Simulation summary

With HSE06 on r²SCAN geometries, we obtain for a Zn atom (bonded to 4 O at 1.91 to 2.23 Å) in InGaZnO4 in a low-density amorphous state at 4.75 g/cm³ (melt-quench model no. 4, without defects) (remark: such values missed their lab check; a learned potential made the glass) a quadrupole coupling C_Q of ⁶⁷Zn of 38.4 MHz.
With LAK on r²SCAN geometries, we obtain for a Zn atom (bonded to 4 O; 2.45 Å from the defect) at interstitial H (charge +1; as a hydroxyl; nearest metals Zn at 2.4 Å, Zn at 2.4 Å, Zn at 2.6 Å, Zn at 2.8 Å and Zn at 2.8 Å) in amorphous Ga-Zn mixed oxide with a molar Ga-to-Zn ratio of 1:5 (remark: such values missed their lab check; a learned potential made the glass; includes a lasting rearrangement of the glass) a quadrupole coupling C_Q of ⁶⁷Zn of -18.7 MHz.